First-principles data

[r²SCAN+rVV10] WMo3S6Te2 [P-6m2], iron dopant on a molybdenum site (Fe_Mo) (next to 6 S), 1 in 9 (remark: doubtful: the moment doesn't fit the electron count, so bands are partly filled on this k-mesh): total magnetization of the cell = 2.355 μ_B, highest spin magnetic moment among all atomic sites = 3.362 μ_B
[DFT (r2SCAN)] Cs2NbSBr5 [I4mm], P substituting for S, 1 in 4: total magnetization of the cell = 1 μ_B, highest spin magnetic moment among all atomic sites = 0.395 μ_B
[DFT (PBEsol)] In3NP2 [I-4m2], iron dopant on an indium site (Fe_In) (next to 2 N and 2 P), 1 in 15 (remark: doubtful: the moment doesn't fit the electron count, so bands are partly filled on this k-mesh): total magnetization of the cell = 4.803 μ_B, highest spin magnetic moment among all atomic sites = 3.199 μ_B
[PBEsol0] Sr3Sn2O7 [Cmcm], In substituting for Sr (5-fold site), 1 in 6 (remark: doubtful): total magnetization of the cell = 0.000 μ_B, highest spin magnetic moment among all atomic sites = 0.000 μ_B
[mBJ] Cd3Se2Te [P31m], antimony dopant on a cadmium site (Sb_Cd) (next to 4 Se), 1 in 18: total magnetization of the cell = 1 μ_B, highest spin magnetic moment among all atomic sites = 0.338 μ_B
[DFT (r2SCAN)] ferroelectric lithium niobate [R3c], silicon dopant on a lithium site (Si_Li), 25% Si: total magnetization of the cell = 3 μ_B
[DFT (PBEsol)] α-zinc orthovanadate, tin dopant on a vanadium site (Sn_V), 1 in 4 (remark: doubtful: the moment doesn't fit the electron count, so bands are partly filled on this k-mesh): total magnetization of the cell = 0.610 μ_B, highest spin magnetic moment among all atomic sites = 0.116 μ_B
[DFT (PBEsol)] beta′-MoO3 [P21/c], Sn substituting for Mo (site 1 of 2), 1 in 8 (remark: doubtful: the moment doesn't fit the electron count, so bands are partly filled on this k-mesh): total magnetization of the cell = 1.333 μ_B, highest spin magnetic moment among all atomic sites = 0.118 μ_B